{"compound": "quartz (silica)", "space_group": "P3₂21", "system": "Zr_{Si}-Zr_{Si} associate, charge +1, spin 1/2, about C1 symmetry, nucleus: Si with 4 O at 1.61 Å, 4.24 Å from the atom with the most spin", "method": "DFT-HSE06", "remark": "the isotropic part lacks core polarization", "²⁹Si principal hyperfine coupling constant (smallest in magnitude) [MHz]": -0.38, "²⁹Si principal hyperfine coupling constant (intermediate in magnitude) [MHz]": -0.59, "²⁹Si A-tensor eigenvalue of greatest magnitude [MHz]": -1.18}
{"compound": "Si₀.₅Ge₀.₅(100)-(2×1) with its dimer atoms each bearing one F", "system": "etch step (*Ge)GeF3 + HF(g) → *GeH + GeF4(g) (HF breaking the last Ge-Ge back bond; once the site has reacted with 2 F2), 1.22 nm^2 surface supercell", "method": "HSE06-D3(BJ)//r2SCAN+rVV10", "remark": "r2SCAN+rVV10 missed its lab check on barriers; one random arrangement of the alloy", "forward activation barrier starting from the adsorbed reactant [eV]": 2.09, "ETS relative to the separated reactants [eV]": 1.73, "reverse activation energy from the adsorbed products [eV]": 1.76}
{"compound": "bare Ta(110) slab", "system": "C atom (in C4H12NSi; bonded to 3 H and N; one of 2 alike) of reacted SiMe2(NMe2)2 (split into C4H12NSi (on Ta), C2H5N (on Ta) and H (on Ta)), surface coverage 0.81 nm⁻²", "method": "PBEsol ΔSCF on r2SCAN+rVV10 geometries", "remark": "not checked against measurements; other products may be lower", "work-function-corrected C 1s BE shift (adsorbate-free surface Φ added) relative to C bonded to 3 H and N in gas-phase Me2Si(NMe2)2 [eV]": -0.55}
{"compound": "InGaZnO₄ (amorphous)", "system": "In atom (with a share of the trapped electrons; neighbours O at 2.16, 2.18, 2.43 and 2.59 Å; nearest metal Ga at 2.75 Å; 1.73 Å from the defect) at an O vacancy with one H 4.0 Å away (charge -1; as H on metal; the missing O was bonded to 1 In, 1 Ga and 1 Zn; the metals nearest to the vacant site are Ga at 1.4 Å, In at 1.7 Å, Zn at 2.2 Å, Zn at 3.3 Å and In at 3.5 Å)", "method": "DFT-r2SCAN", "remark": "a learned potential made the glass; metals trap two of the electrons, and in HSE06 such forms are almost never as stable as charge +1", "s-electron gain inside the atomic sphere vs. the same atom with no defect": 0.17}
{"compound": "one Ag adatom at the triangular-microfaceted B step of the Hf(0001) surface", "method": "transition-state theory on r2SCAN+rVV10 with PBEsol's prefactor", "remark": "this method missed its lab check on barriers; the slab's magnetism may be an artefact; the prefactor is assumed, and may be tenfold off", "push-out rate per path for descending the step at 25 °C [s⁻¹]": 0.032, "push-out rate per path for descending the step at 100 °C [s⁻¹]": 18, "push-out rate per path for descending the step at 250 °C [s⁻¹]": 23000, "push-out rate per path for descending the step at 400 °C [s⁻¹]": 1.2e+06}
{"compound": "isolated Sb atom on bare Si(100) with tilted surface dimers in p(2×2) order", "method": "transition-state theory on r2SCAN+rVV10", "remark": "this method missed its lab check on barriers; the adatom is metastable, as it's lower once it enters or rearranges the surface; a lower route may have been missed; probably depends on the cell's size", "k_hop,2 per path, second-easiest direction (T = 25 °C) [s⁻¹]": 5.6e-06, "k_hop,2 per path, second-easiest direction (T = 100 °C) [s⁻¹]": 0.017, "k_hop,2 per path, second-easiest direction (T = 250 °C) [s⁻¹]": 160, "k_hop,2 per path, second-easiest direction (T = 400 °C) [s⁻¹]": 26000}
{"compound": "alpha-As2Te3", "space_group": "C2/m", "system": "interstitial Ag", "method": "DFT-HSE06", "remark": "a lower state may be missing; a further charge may be stable; this method missed its lab check", "highest stable charge q [e]": 1, "lowest charge state that is stable [e]": 0.00}
{"compound": "amorphous Al3O3N", "system": "reaction Al-O + H2 → Al-H + H-O of one molecule with one Al-O bond, at one 1.76 Å bond picked as typical, with the attacked Al bonded to 2 O and 2 N, and the leaving O to 3 Al at angles of 93° and 137° to the bond", "method": "transition-state theory on r2SCAN+rVV10", "remark": "not checked against measurements; a learned potential made the glass; other bonds change too; the attacked bond doesn't fully break; no tunnelling or back reaction", "pre-exponential factor including the ZPE term at 25 °C (log10 of the value in s⁻¹)": 13.4, "pre-exponential factor including the ZPE term at 400 °C (log10 of the value in s⁻¹)": 13.1, "pre-exponential factor including the ZPE term at 900 °C (log10 of the value in s⁻¹)": 12.9}
{"compound": "C-type yttria", "system": "Cu_{Y} defect, charge 0, spin 1, on the Y site with 6 O at a mean 2.28 Å, about S6 symmetry, nucleus: Cu with 6 O at 2.13 Å, part of the defect and with the most spin", "method": "DFT-HSE06", "atomic spin population (Voronoi partitioning) [electrons]": 0.980, "l = 0 projected spin population in the atom's PAW sphere [electrons]": -0.009, "p-orbital spin population in the atom's PAW sphere [electrons]": -0.012, "d-orbital spin population in the atom's PAW sphere [electrons]": 1.026}
{"compound": "ligand-transfer intermediate in the gas-phase reaction MoF₅ + AlI₃ → MoF₄I + AlFI₂", "system": "spin doublet, holding both the reactant bond and the product bond", "method": "ωB97X-D3(BJ)", "r(Al–F) for the bond made in the reaction [Å]": 1.78, "Al-F Mayer bond order (bond formed by the reaction)": 0.65}
{"compound": "metal–ferroelectric–metal stack (P4mm KNbO₃ (001) film, RhAl (001) electrodes with Rh termination, short-circuited)", "system": "16 cation planes thick, ending in NbO2 below and KO above, CsCl-type RhAl strained to fit the film, abrupt single-domain model, polarized toward the top interface, at the interface that the polarization points away from", "method": "r2SCAN+rVV10", "remark": "not checked against measurements; the electrode is strained by up to 5.6%", "d(outermost film cations–first electrode plane) [Å]": 2.19, "first-layer buckling of the electrode [Å]": 0.00, "Bader charge per unit area of the electrode half nearer the interface [e/nm²]": 0.55, "mean O Bader charge (outermost O sites of the film) [e]": -1.17, "maximum height of the film's O atoms above its outermost cation plane [Å]": 0.08}
{"compound": "a parallel bilayer of CdI2-type PbBr2 in AbC AbC stacking", "system": "sites lettered from the bottom, anions in capitals", "method": "HSE06 on r2SCAN+rVV10 geometries", "remark": "not checked against measurements", "computed band gap [eV]": 3.5}